Simulation summary

formula	symmetry	theory	calculated smallest valence-to-conduction band separation at the same k-point [eV]	calculated E_g (with SOC) [eV]
triclinic C₉H₁₈N₂O₃S	P-1, #2	HSE06	5.90	5.88
monoclinic C₂H₃ON₅	P2₁/m, #11	HSE06	5.25	5.22
monoclinic K₂Cu₂TeO₆	C2/m, #12	HSE06	3.91	3.86
trigonal TiTaMoO₆	P-31c, #163	r²SCAN+U	2.34	2.29